Computed values

r²SCAN+rVV10//rev-vdW-DF2 gives SiN adsorbed on Rh(111) (remark: the same calculation in rev-vdW-DF2 missed its lab check; the slab's lower magnetic state isn't used) a formation energy (against NH3(g), SiH4(g) and H2(g)) of -0.53 eV.
r2SCAN predicts that a vacancy of Ta in amorphous Ta50Si20N30 (mean over sites) (remark: not checked against measurements; a learned potential made the glass; sites were chosen for an easy hop of the host's atom) has a formation energy (against bulk Ta) of 1.40 eV.
RPBE//rev-vdW-DF2 gives the CH$_3$CHC adsorbate on Ru(10$\bar{1}$1) (remark: the same calculation in rev-vdW-DF2 missed its lab check) a formation energy (against CH4(g) and H2(g)) of 2.70 eV.
HSE06 gives a missing Si atom near the interface of SiO$_2$ with Si(001) (model 3) (in Si, 4.8 Å from interface 2, site coordinated by 4 Si, E$_F$ at the Si VBM, chemical potential referenced to Si) (remark: one site in one model; a nearby site is lower; a lower state of another sort isn't counted; the defect moves or rebonds away from this site; the carrier is trapped on other atoms nearby; not converged with the cell's size; not checked against measurements) a formation energy (charge -2) of 5.14 eV.